Calculated properties

| Formula | Symmetry | System | Theory | Remark | Result |
|---|---|---|---|---|---|
| bare (110) face of tungsten | - | reaction Mo(NtBu)2(NMe2)2 → Mo(NtBu)(NMe2)2* + NtBu* (Mo(NtBu)2(NMe2)2 = bis(tert-butylimido)bis(dimethylamido)molybdenum) at a full inhibitor layer of butanal (bound by butanal → C4H7O* + ½ H2; 4.0 per nm²), cell footprint 1.48 nm², gas pressure set to 10 Pa | transition-state theory on r²SCAN+rVV10 | not checked against measurements; from a constrained structure, not a true saddle; its electronic state is in doubt; with estimated vibrations | log10(A / s⁻¹) for the reaction from the adsorbed state at 250 °C 9.2; log10(k/s⁻¹) from the adsorbed state at 250 °C -54.6 |
| elementary step HCOOH* + Cl* → HCOO* + HCl* on Mo(110) | - | - | r²SCAN+rVV10//rev-vdW-DF2 | not checked against measurements | energy of reaction with all species adsorbed separately 1.44 eV |
| gas-phase formation of SiH3SiHCl2 and SiH4 from SiH2Cl2 and Si2H6 by silylation | - | - | transition-state theory with Eckart tunneling on r²SCAN-D4//ωB97X-D3(BJ) | not checked against measurements | log10 of the high-pressure-limit rate constant (cm³ molecule⁻¹ s⁻¹) at 100 °C -47.6; log10 of the high-pressure-limit rate constant (cm³ molecule⁻¹ s⁻¹) at 200 °C -40.6; log10 of the high-pressure-limit rate constant (cm³ molecule⁻¹ s⁻¹) at 300 °C -36.0; log10 of the high-pressure-limit rate constant (cm³ molecule⁻¹ s⁻¹) at 400 °C -32.8 |
| gaseous Ga(dmae) | - | name: (2-dimethylaminoethoxo)gallium | binary-encounter-Bethe (BEB) theory on Hartree-Fock orbitals with an ωB97M-V threshold | not checked against measurements | total electron-impact ionization cross section at the peak 16.7 Å²; peak position of the electron-impact ionization cross section 80 eV |
| gaseous OsOF⁻ | - | singlet, anion of: fluorooxoosmium | ωB97X-D3(BJ) | - | ZPE 0.120 eV |
| Cu(100) (clean surface) | - | ordered monolayer of the thiol C2H6S (R-SH → RS* + ½ H2, R = ethyl) | BEEF-vdW on rev-vdW-DF2 geometries | not checked against measurements; without the metal adatoms that real thiolates bind; a small difference, which magnifies errors | reaction energy per additional molecule as coverage goes from 3.94 to 4.51 nm⁻² (negative if favourable) -1.2 eV; reaction energy per additional molecule as coverage goes from 4.51 to 5.26 nm⁻² (negative if favourable) -0.4 eV |
| the gas-phase dissociation H2CS → HCS + H | - | - | CCSD(T)//ωB97X-D3(BJ) | not checked against measurements | BDE(0 K) 3.90 eV |
| the reaction Al(CH3)2Cl* → Al(CH3)Cl* + CH3* on Al/Ni-terminated NiAl(110) | - | - | optB88-vdW//rev-vdW-DF2 | the same calculation in rev-vdW-DF2 missed its lab check | ETS − EIS, with the adsorbed reactant as initial state 0.29 eV; apparent activation barrier, referenced to the gas-phase reactant -0.92 eV |
| Pt2Si | I4/mmm | - | RPBE + Boltzmann transport | the same calculation in r2SCAN missed its lab check | ρph along the a axis at 673 K 12.5 uOhm cm; electron-phonon resistivity at 673 K along [001] 8.90 uOhm cm; ρph,avg at 673 K (average over directions) 11.0 uOhm cm |
| transformation of H2O plus Si(OH)2(OSiH3)2 into SiH3(OH) plus Si(OH)3(OSiH3) under aqueous conditions | - | pure water as a continuum only, non-dissociated solutes at 1 mol/L | PBE0-D3(BJ)/SMD//B3LYP-D4 | checked against only a few measurements | reaction Gibbs energy ΔrG at 25 °C 7.0 kJ mol⁻¹ |
| gaseous WF3Cl | - | name: chlorotrifluorotungsten | ωB97M-V without VV10//ωB97X-D3(BJ) | a ground state's spin is unsure | permanent dipole moment 0.74 D |
| Ge | Fd-3m | in tension along [210], other stresses relaxed | DFT-r2SCAN | - | true stress σ at a tensile strain of 15% 12.7 GPa; true stress σ at a tensile strain of 17.5% 13.7 GPa; true stress σ at a tensile strain of 20% 13.9 GPa; true stress σ at a tensile strain of 22.5% 13.8 GPa; true stress σ at a tensile strain of 25% 13.7 GPa; true stress σ at a tensile strain of 27.5% 13.6 GPa |
| gaseous RuOCl4 | - | name: tetrachlorooxoruthenium | ωB97M-V//ωB97X-D3(BJ) | - | Ru 4d contribution to the orbital occupied by the extra electron at the optimized anion geometry 49 %; O 2p contribution to the orbital occupied by the extra electron at the optimized anion geometry 32 %; Cl 3p contribution to the orbital occupied by the extra electron at the optimized anion geometry 18 %; excess-electron orbital RMS radius (optimised anion) 1.6 Å |
| Si(100)(2×1) with H–Si–Si–H dimers after replacement of H by Cl to a coverage of 6.8 × 10¹⁴ atoms/cm² | - | recoil ejection of SiCl from the surface, SiCl with 3 Si-Si bonds to the surface given 9.526 eV of translational energy straight out along the normal, its Si starting 1.94 Å under the highest atom, single run in a 1.18 nm² cell at 0 K | r²SCAN molecular dynamics | - | maximum restoring force on SiCl 4.79 eV/Å; SiCl height relative to its initial position at maximum force 1.17 Å; polar emission angle of SiCl on clearing the surface 31 degrees; lateral kinetic energy of SiCl as it clears the surface 0.18 eV; rovibrational kinetic energy of SiCl as it clears the surface 0.52 eV; kinetic energy Ek of the slab as the SiCl comes free of the surface 1.09 eV |
| Cu2O(100) with a bridging OH density of 5.6 nm⁻², as a model of the native oxide on Cu | - | HfI4 adsorbed, 1.43 nm² surface unit cell | HSE06-D3(BJ)//r²SCAN+rVV10 | not checked against measurements; includes a rearrangement of the surface | molecular ΔE_ads (negative for binding) -2.29 eV |
| initially bare InP(110), after adsorbing 8.2 HF per nm² | - | 1.47 nm² cell | rev-vdW-DF2//r²SCAN+rVV10 | a rebuilt layer, which a real surface needn't reach; r2SCAN+rVV10 missed its lab check on level shifts | modification-induced vacuum level shift, measured against the potential deep inside the slab 0.26 eV |